First-principles data

crystal, space group, system, theory, remark, result
orthorhombic Sn₂Ti₂Zn₂Zr, No. 69, "(010) biaxial strain, ε = -2%", LDA, "doubtful: the average over energy may be far from the value at the Fermi level itself, and can even change the other way", density of states within about 0.2 eV of the Fermi level 0.679 states/eV per atom
trigonal Se₂TaTe₂W, No. 156, -, PBE+D3(BJ), -, density of states within about 0.2 eV of the Fermi level 0.544 states/eV per atom
hexagonal SeTl, No. 194, starting prototype: NiAs, PBE, -, density of states within about 0.2 eV of the Fermi level 0.359 states/eV per atom; energy relative to the I4/mcm structure 39.35 meV/atom
tetragonal AuSn₃, No. 123, -, PBEsol, doubtful, density of states within about 0.2 eV of the Fermi level 0.573 states/eV per atom; mean Fermi velocity 8.034 10⁵ m/s
fluorite-type CoSi₂, -, under +6.75% shear between [110] and [001], PBE, -, density of states within about 0.2 eV of the Fermi level 0.362 states/eV per atom; mean Fermi velocity 6.970 10⁵ m/s; energy relative to the unstrained cell 16.34 meV/atom; shear stress 5.804 GPa
rhombohedral MoN₂Ru, No. 166, at 2 gigapascals, PBE+SOC, -, density of states within about 0.2 eV of the Fermi level 0.713 states/eV per atom; mean Fermi velocity 4.409 10⁵ m/s
orthorhombic In₃Sb, No. 25, "(100) biaxial strain, ε = -2.4%", PBEsol, doubtful, density of states within about 0.2 eV of the Fermi level 0.513 states/eV per atom; mean Fermi velocity 7.954 10⁵ m/s; energy relative to the unstrained cell 8.892 meV/atom
tetragonal FeGe₄Mn, No. 97, "(100) biaxial strain, ε = +2%", PBEsol, -, "density of states within about 0.2 eV of the Fermi level 0.572 states/eV per atom; spin polarisation near the Fermi level -26.82 %; largest spin moment on one atom 1.448 μB; energy relative to the unstrained cell 11.13 meV/atom; mean in-plane stress, positive in tension 6.199 GPa"